AuAg9InBi (Pm) by GGA-PBEsol → ⟨d⟩ from the Bi site to its 12 NNs 3.003 Å